Q: What does ωB97X-D3(BJ) give for the gas-phase oxidative addition MoHCp(CO)2 + CH4 → MoH2(CH3)Cp(CO)2?
A: The Hirshfeld charge on the Mo in the first reactant is 0.36 e, the C-H distance (reacting bond in the second reactant) is 1.10 Å, the C-H Mayer bond order (reacting bond in the second reactant) is 1.00 and the Hirshfeld charge on the C in the second reactant is -0.17 e.

Q: What does ωB97X-D3(BJ) give for the gas-phase addition MoO2(acac)2 + BCl3 → MoO(BCl2O)(acac)2Cl (acac: acetylacetonate)?
A: The Hirshfeld charge on the Mo in the first reactant is 0.93 e, the B-Cl distance (reacting bond in the second reactant) is 1.74 Å, the B-Cl Mayer bond order (reacting bond in the second reactant) is 1.33 and the Hirshfeld charge on the B in the second reactant is 0.16 e.